Calculated properties

Task: estimate the r2SCAN-D4/SMD//B3LYP-D4 result for H<sub>2</sub>O<sub>2</sub>-induced Ge–Si bond oxidation in aqueous medium for a cluster mimicking SiGe beneath a native oxide film (Ge(OSiH<sub>3</sub>)<sub>2</sub>(SiH<sub>3</sub>)-SiH<sub>3</sub>) (stepwise oxidation mechanism, 3 additional explicit waters, etchant concentration 1 mol/L) (remark: this method missed its lab check; in ωB97M-V/SMD it lies below a neighboring minimum, so is no barrier from that side).
Answer: ΔG<sub>TS1</sub> vs. isolated reactants (Si–O bond making plus 2 H transfers, T = 25 °C) 57.5 kJ mol⁻¹

Task: estimate the ωB97M-V/SMD//B3LYP-D4 result for F⁻-induced Si–Si bond scission in the silicon model cluster SiH(SiH<sub>3</sub>)<sub>2</sub>–SiH<sub>3</sub> in water (1 additional explicit water molecule(s), etchant 1 mol/L, associative pathway) (remark: this method missed its lab check; no saddle was found, so a constrained structure stands in for it; with so few waters the separated reactants lie too high, so the etchant seems too reactive).
Answer: first transition-state free energy referenced to the reactants at infinite separation (silicon–fluorine bond formation, 25 °C) 20.2 kJ mol⁻¹

Task: estimate the PBE0-D3(BJ)/SMD//B3LYP-D4 result for the solution-phase oxidation by ClO⁻ of the Si–Si linkage in SiH(SiH<sub>3</sub>)F–SiH<sub>3</sub> (a cluster mimicking silicon, with water as solvent) (stepwise oxidation mechanism, 3 additional explicit waters, etchant concentration 1 mol/L) (remark: this method missed its lab check; no saddle was found, so a constrained structure stands in for it).
Answer: first transition-state free energy referenced to the reactants at infinite separation (silicon–oxygen bond formation, 25 °C) 37.4 kJ mol⁻¹

Task: estimate the ωB97M-V/SMD//B3LYP-D4 result for Si-Si bond cleavage in SiH(OSiH<sub>3</sub>)(SiH<sub>3</sub>)-SiH<sub>3</sub> (a cluster model of the native oxide on silicon) by NH<sub>2</sub>O⁻ in aqueous solution (3 added explicit waters, c(etchant) = 1 mol/L, along the associative path) (remark: this method missed its lab check).
Answer: G(TS1) − G(separated reactants) for Si–O bond formation with H transfer at 25 °C 14.2 kJ mol⁻¹, Gibbs energy change from the separated reactants to the first intermediate (adduct) at 25 °C -24.1 kJ mol⁻¹, ΔG(TS2, Si–Si cleavage) vs. separated reactants at 25 °C 24.4 kJ mol⁻¹, Gibbs free energy of the second intermediate (bond cleaved, new group on the central atom) relative to the separated reactants at 25 °C 3.1 kJ mol⁻¹, G(TS3, H transfer) − G(isolated reactants) at 25 °C 31.2 kJ mol⁻¹ and G(product complex) − G(separated reactants) at 25 °C -115.2 kJ mol⁻¹

Task: estimate the r2SCAN-D4/SMD//B3LYP-D4 result for the breaking of the Y-O bond by HF(aq) in yttrium silicate modeled as the cluster Y(OH)<sub>2</sub>(H<sub>2</sub>O)-OSi(OH)<sub>3</sub> (pathway with the entering group first bound to the metal, at 1 M etchant with 3 more explicit waters) (remark: this method missed its lab check; includes the metal's uptake of water; the metal may hold too few waters; forms with a further bridge, which can be much lower, were left out).
Answer: first transition-state free energy referenced to the reactants at infinite separation (yttrium–fluorine bond formation, 25 °C) -62.4 kJ mol⁻¹, G(intermediate) − G(separated reactants) at 25 °C (bond intact, new non-aqua ligand on the metal) -94.5 kJ mol⁻¹ and Gibbs free energy change ΔG on going from the separated reactants to the second TS (Y–O scission) at 25 °C -65.3 kJ mol⁻¹

Q: What does ωB97M-V/SMD//B3LYP-D4 give for aqueous Ge–Si hydrolysis (cluster: GeH(OH)<sub>2</sub>-SiH<sub>3</sub>, model for: SiGe, reagent: H2O, assisting species: NH<sub>3</sub>) (3 added explicit waters, c(etchant) = 1 mol/L, along the associative path) (remark: this method missed its lab check; in ωB97M-V/SMD it lies below a neighboring minimum, so is no barrier from that side)?
A: The G(TS1) − G(separated reactants) for Ge–O bond formation with H transfer at 25 °C is 49.5 kJ mol⁻¹.

Q: What does PBE0-D3(BJ)/SMD//B3LYP-D4 give for hydrolytic cleavage of the silicon–oxygen bond of the SiO<sub>2</sub> model compound SiF<sub>3</sub>-OSiH<sub>3</sub> by H<sub>3</sub>O⁺ in aqueous acid (2 added explicit waters, c(etchant) = 1 mol/L, along the associative path) (remark: this method missed its lab check; the vibrations don't confirm a saddle; probably too high, as the hydronium must stay beside the bond)?
A: The first transition-state free energy referenced to the reactants at infinite separation (silicon–oxygen bond formation, 25 °C) is 65.0 kJ mol⁻¹.

Q: What does LC-ωPBE-D3(BJ)/SMD//B3LYP-D4 give for hydrolytic cleavage of the silicon–oxygen bond of the SiO<sub>2</sub> model compound Si(OH)<sub>3</sub>-OSiH<sub>3</sub> by H<sub>3</sub>O⁺ in aqueous acid (4 added explicit waters, c(etchant) = 1 mol/L, along the associative path) (remark: this method missed its lab check; in ωB97M-V/SMD it lies below a neighboring minimum, so is no barrier from that side; probably too high, as the hydronium must stay beside the bond)?
A: The first transition-state free energy referenced to the reactants at infinite separation (silicon–oxygen bond formation, 25 °C) is 66.6 kJ mol⁻¹ and the free energy of the hydrogen-transfer transition state TS2 with respect to the isolated reactants at 25 °C is 80.1 kJ mol⁻¹.